First-principles data

reaction Rh(acac)(cod)* → Rh(cod)* + acac* on Rh(211) precovered with 11.2 B per nm², 1.78 nm² cell, acac: acetylacetonate, cod: 1,5-cyclooctadiene
functional: RPBE//rev-vdW-DF2
remark: the surface itself rearranges; the reactant is unbound in this method, so this means little
reaction barrier measured from the adsorbed reactant: 0.25 eV